DFT results

Task: estimate the transition-state theory on RPBE//r2SCAN+rVV10 result for the reaction PCl3(g) → PCl2* + Cl* (dissociative adsorption; the two halves go to opposite ends of two neighbouring dimers) at whichever two nearby dimer atoms give the lowest path (bare Si and bare Si) on clean Si(001)-2×1 (2.36 nm² cell) (remark: r2SCAN+rVV10 missed its lab check on barriers).
Answer: log10 of the rate of crossing the barrier in s⁻¹ (from the gas at 1 Torr, per free site, 400 °C) -2.5, log10 of the rate of crossing the barrier in s⁻¹ (from the gas at 1 Torr, per free site, 600 °C) -1.7, log10 of the rate of crossing the barrier in s⁻¹ (from the gas at 1 Torr, per free site, 800 °C) -1.1 and log10 of the rate of crossing the barrier in s⁻¹ (from the gas at 1 Torr, per free site, 1000 °C) -0.7

Task: estimate the HSE06 (partly with r2SCAN force constants) + T-matrix and Boltzmann transport result for As on Si's site in 4H-SiC [P63mc] (4H polytype, quasi-cubic (k) Si site, charge +1, no free-carrier scattering, 1e20 defects/cm³) (remark: the same calculation in r2SCAN missed its lab check on dopants that give free carriers; the defect's scattering is probably a little low).
Answer: mean phonon-defect scattering rate from the force-constant change alone (2 THz) 0.0025 ns⁻¹, mean phonon-defect scattering rate from the force-constant change alone (3 THz) 0.016 ns⁻¹, mean phonon-defect scattering rate from the force-constant change alone (4 THz) 0.057 ns⁻¹, mean phonon-defect scattering rate from the force-constant change alone (6 THz) 0.32 ns⁻¹, mean phonon-defect scattering rate from the force-constant change alone (8 THz) 1.8 ns⁻¹ and mean phonon-defect scattering rate from the force-constant change alone (12 THz) 4.4 ns⁻¹

Task: estimate the r2SCAN+rVV10//rev-vdW-DF2 result for CHC(C)O* dissociation into CCO* and CH* on O-precovered Rh(211) (16.9 O/nm²) (A = 1.07 nm²) (remark: the same calculation in rev-vdW-DF2 missed its lab check on clean surfaces' barriers; the surface itself rearranges; the layer rearranges into a higher form than its reference, and a lower one may exist; an adsorbed state may be short-lived; the layer has a lower arrangement that the search missed; the energy of spin polarization is rev-vdW-DF2's; may include a further rebuilding of the surface; the layer is metastable; the slab's lower magnetic state isn't used).
Answer: activation barrier from the adsorbed reactant 0.87 eV

Q: What does r2SCAN-D4//ωB97X-D3(BJ) give for dissociative electron attachment to gas-phase Si(NCO)₂ producing Si(NCO)⁻ and NCO (remark: not checked against measurements)?
A: The thermochemical threshold energy at 0 K is 3.22 eV.

Task: estimate the r2SCAN ΔSCF on r2SCAN+rVV10 geometries result for an In atom (bonded to Ni of the surface) of reacted InCl3 (split into In (on Ni) and 3 × Cl (on Si)) on pristine (010) facet of Pnma NiSi (smallest lattice constant b) (adsorption density 0.89 nm⁻²) (remark: not checked against measurements; the thin slab distorts; the surface is metastable, as it has a lower form; other products may be lower).
Answer: core-level In 3d5/2 binding-energy shift (relative to In bonded to 3 Cl in gaseous InCl3, after adding the adsorbate-free surface's work function) -4.23 eV, initial-state part of the In 3d5/2 shift (relative to In bonded to 3 Cl in gaseous InCl3, after adding the adsorbate-free surface's work function) -1.22 eV and final-state (screening) part of the In 3d5/2 shift (relative to In bonded to 3 Cl in gaseous InCl3, after adding the adsorbate-free surface's work function) -3.01 eV

Task: estimate the r2SCAN with semicore states result for an O atom (bonded to 2 In and 1 Ga at 1.85 to 2.22 Å) in indium gallium oxide (amorphous, 1 In per 2 Ga) (undefected host, quenched structure no. 2) (remark: such values missed their lab check; a learned potential made the glass).
Answer: quadrupole coupling C_Q of ¹⁷O 5.90 MHz

Task: estimate the HSE06 (partly with r2SCAN force constants) + T-matrix and Boltzmann transport result for H_O in alpha-BeO (+1 charge state, 1 × 10²⁰ defects per cm³, excluding phonon scattering by free carriers) (remark: the same calculation in r2SCAN missed its lab check on dopants that give free carriers; the defect's scattering is probably a little low).
Answer: mean phonon-defect scattering rate (3 THz) 0.70 ns⁻¹, mean phonon-defect scattering rate (4 THz) 2.7 ns⁻¹, mean phonon-defect scattering rate (6 THz) 93 ns⁻¹, mean phonon-defect scattering rate (8 THz) 74 ns⁻¹, mean phonon-defect scattering rate (12 THz) 90 ns⁻¹ and mean phonon-defect scattering rate (16 THz) 100 ns⁻¹

Q: What does harmonic transition-state theory on optB88-vdW//rev-vdW-DF2 give for the step MoBr₄* + Si* → MoBr₃* + SiBr* on Mo₃Si(110) with Si termination (remark: the same calculation in rev-vdW-DF2 missed its lab check on barriers; the saddle has no imaginary mode on a rigid slab; the barrier may be too low, as DFT didn't follow the whole path)?
A: The log10 of the forward rate constant in s⁻¹ (200 °C, per site at unit coverages) is 7.9, the log10 of the forward rate constant in s⁻¹ (300 °C, per site at unit coverages) is 8.8, the log10 of the forward rate constant in s⁻¹ (400 °C, per site at unit coverages) is 9.4 and the log10 of the backward rate constant in s⁻¹ (300 °C, per site at unit coverages) is 5.5.